Simulation summary

Compound	Space group	System	Theory	Remark	Result
CoNiAl2	P21	(001) surface, 4.6 Å film	DFT (PBEsol)	-	density of states within about 0.2 eV of the Fermi level 0.753 states/eV per atom
tetragonal zirconium trialuminide	-	(100) surface plane, 4.0 Å thick film	DFT (PBEsol)	doubtful	density of states within about 0.2 eV of the Fermi level 0.688 states/eV per atom
tetragonal Na$_{2}$Zn intermetallic	I4/mcm	(101) surface plane, 6.7 Å thick film	PBE+D3(BJ)	doubtful	density of states within about 0.2 eV of the Fermi level 0.518 states/eV per atom
C49 titanium disilicide	-	(001) surface plane, 5.4 Å thick film	DFT-LDA	-	density of states within about 0.2 eV of the Fermi level 0.524 states/eV per atom
orthorhombic ordered Zr$_{0.5}$Ti$_{0.5}$Si	Pmn2$_{1}$	(100) surface plane, 7.4 Å thick film	DFT (PBEsol)	-	density of states within about 0.2 eV of the Fermi level 0.604 states/eV per atom
GdCuAs2	P4/nmm	(100) surface, 5.9 Å film	DFT (PBE)	doubtful	density of states within about 0.2 eV of the Fermi level 0.545 states/eV per atom; spin polarisation near the Fermi level -2.19 %
Co2NiSi6	I4/mmm	(101) surface, 14.8 Å film	DFT (PBE)	-	density of states within about 0.2 eV of the Fermi level 0.348 states/eV per atom
monoclinic Mo$_{2}$CoS$_{4}$ (molybdenum cobalt sulfide)	C2/m	(001) surface plane, 10.8 Å thick film	DFT-LDA	-	density of states within about 0.2 eV of the Fermi level 0.760 states/eV per atom
Mo$_{2}$Fe intermetallic	-	film with its surfaces parallel to the (001) planes, approx. thickness: 13 Å, orientation: {110} (parent cubic basis)	PW91	-	density of states within about 0.2 eV of the Fermi level 0.918 states/eV per atom; spin polarisation near the Fermi level 5.23 %; largest spin moment on one atom 2.191 μB
tetragonal ordered Si$_{1.5}$Ge$_{0.5}$C	I$\bar{4}$m2	-	DFT-LDA	-	density of states within about 0.2 eV of the Fermi level 0.200 states/eV per atom
cubic indium metal	Im$\bar{3}$m	(111) surface plane, 14.3 Å thick film	DFT (PBE)	doubtful	density of states within about 0.2 eV of the Fermi level 0.430 states/eV per atom
trigonal HfZrTiN$_{3}$ (hafnium zirconium titanium nitride)	P3m1	(11$\bar{2}$0) surface plane, 7.8 Å thick film	r2SCAN meta-GGA	-	density of states within about 0.2 eV of the Fermi level 0.481 states/eV per atom
ThPb	R-3m	-	r2SCAN+SOC	-	density of states within about 0.2 eV of the Fermi level 0.683 states/eV per atom; mean Fermi velocity 4.886 10⁵ m/s
tetragonal AlCu intermetallic	P4/mmm	-	DFT-LDA	-	density of states within about 0.2 eV of the Fermi level 0.354 states/eV per atom
orthorhombic ordered W$_{0.5}$Mo$_{0.5}$	Cmmm	(010) surface plane, 13.4 Å thick film	DFT (PBEsol)	-	density of states within about 0.2 eV of the Fermi level 0.690 states/eV per atom
monoclinic Ni$_{3}$Sn$_{2}$Sb$_{2}$ (nickel tin antimonide)	C2/m	(001) surface plane, 15.4 Å thick film	DFT (PBE)	-	density of states within about 0.2 eV of the Fermi level 0.507 states/eV per atom
nickel monosilicide	-	film with its surfaces parallel to the (001) planes, roughly 8 angstroms thick	r2SCAN+SOC	-	density of states within about 0.2 eV of the Fermi level 0.401 states/eV per atom
YTaSi2	Pmc21	(010) surface, 15.9 Å film	r2SCAN meta-GGA	-	density of states within about 0.2 eV of the Fermi level 0.460 states/eV per atom
tetragonal Ti$_{2}$CN	P4/mmm	(110) surface plane, 8.5 Å thick film	DFT (PBE)	-	density of states within about 0.2 eV of the Fermi level 0.252 states/eV per atom
FeCoNi	I4mm	(100) surface, 4.9 Å film	DFT-LDA	-	density of states within about 0.2 eV of the Fermi level 1.273 states/eV per atom; spin polarisation near the Fermi level -71.53 %; largest spin moment on one atom 2.892 μB
rhombohedral HfTiC (hafnium titanium carbide)	R3m	(11$\bar{2}$0) surface plane, 4.7 Å thick film	DFT-LDA	-	density of states within about 0.2 eV of the Fermi level 1.098 states/eV per atom
orthorhombic ordered TiSi$_{0.5}$Ge$_{0.5}$	Cmmm	-	DFT (PBE)	-	density of states within about 0.2 eV of the Fermi level 0.582 states/eV per atom
W5Mo	Cmmm	(010) surface, 9.0 Å film	DFT (PBEsol)	doubtful	density of states within about 0.2 eV of the Fermi level 0.829 states/eV per atom
tetragonal GaSn intermetallic	I$\bar{4}$m2	(100) surface plane, 13.9 Å thick film	DFT-LDA	-	density of states within about 0.2 eV of the Fermi level 0.352 states/eV per atom
orthorhombic PdSn$_{4}$ intermetallic	Ccce	(001) surface plane, 12.8 Å thick film	DFT (PBEsol)	-	density of states within about 0.2 eV of the Fermi level 0.471 states/eV per atom
monoclinic ZrSnSe$_{4}$ (zirconium tin selenide)	P2/m	-	rev-vdW-DF2	-	density of states within about 0.2 eV of the Fermi level 0.242 states/eV per atom
monoclinic RuNi intermetallic	C2/m	(100) surface plane, 4.2 Å thick film	DFT (PBEsol)	-	density of states within about 0.2 eV of the Fermi level 1.736 states/eV per atom
orthorhombic NbTi intermetallic	Cmmm	-	rev-vdW-DF2	-	density of states within about 0.2 eV of the Fermi level 1.665 states/eV per atom; mean Fermi velocity 3.682 10⁵ m/s
rhombohedral TiTaC$_{2}$ (titanium tantalum carbide)	R$\bar{3}$m	(10$\bar{1}$0) surface plane, 3.6 Å thick film	DFT-LDA	-	density of states within about 0.2 eV of the Fermi level 0.374 states/eV per atom
CoPt intermetallic	-	film with its surfaces parallel to the (11$\bar{2}$0) planes, approx. thickness: 8 Å, orientation: {110} (parent cubic basis)	DFT (PBE)	-	density of states within about 0.2 eV of the Fermi level 1.256 states/eV per atom; spin polarisation near the Fermi level -75.01 %; largest spin moment on one atom 2.067 μB
HfNi intermetallic	-	film with its surfaces parallel to the (001) planes, ≈8 Å thick, Hf → Zr substitution at the outermost Hf sites	DFT (PBEsol)	-	density of states within about 0.2 eV of the Fermi level 0.850 states/eV per atom
tetragonal SrAl$_{4}$ intermetallic	I4/mmm	-	r2SCAN meta-GGA	-	density of states within about 0.2 eV of the Fermi level 0.226 states/eV per atom